crystal  space group  functional  mh* (harmonic average over directions) [m_0]
Li2YScSe4  P2/m  r²SCAN  0.623